{"compound": "monoclinic Hf0.5Zr0.5O2, space group P21/c, doped with lutetium (6.25% of cation sites) and containing 1.56% compensating oxygen vacancies", "system": "polar-phase (111) in-plane lattice, ε_∥ = 0%, this phase in its lowest-energy epitaxial orientation, single quasirandom Hf15Zr15Lu2O63 supercell", "method": "r2SCAN+rVV10", "remark": "the monoclinic phase is strongly distorted", "Born effective charge Z* of Lu (average) [e]": 3.84, "Born effective charge Z* of Hf (average) [e]": 5.20, "Born effective charge Z* of Zr (average) [e]": 5.28, "Born effective charge Z* of O (average) [e]": -2.62}
{"compound": "m-phase HfO2 (P21/c) containing lutetium at 6.25% and tantalum at 6.25% of all cations", "system": "relaxed lattice parameters and positions (zero stress), one Hf28Lu2Ta2O64 SQS, no configurational averaging", "method": "r2SCAN+rVV10", "Born effective charge Z* of Lu (average) [e]": 3.86, "Born effective charge Z* of Hf (average) [e]": 5.15, "Born effective charge Z* of Ta (average) [e]": 6.20, "Born effective charge Z* of O (average) [e]": -2.57}
{"compound": "tetragonal (P42/nmc) Hf0.5Zr0.5O2 with Lu on 6.25% of the cation sites and compensating vacancies on 1.56% of the O sites", "system": "stress-free, one quasi-random Hf15Zr15Lu2O63 cell", "method": "r2SCAN+rVV10", "Born effective charge Z* of Lu (average) [e]": 3.94, "Born effective charge Z* of Hf (average) [e]": 5.28, "Born effective charge Z* of Zr (average) [e]": 5.39, "Born effective charge Z* of O (average) [e]": -2.67}
{"compound": "monoclinic ZrO2, space group P21/c, doped with lutetium (6.25% of cation sites) and containing 1.56% compensating oxygen vacancies", "system": "polar-phase (001) in-plane lattice, ε_∥ = 0%, this phase in its lowest-energy epitaxial orientation, single quasirandom Zr30Lu2O63 supercell", "method": "r2SCAN+rVV10", "Born effective charge Z* of Lu (average) [e]": 3.83, "Born effective charge Z* of Zr (average) [e]": 5.27, "Born effective charge Z* of O (average) [e]": -2.63}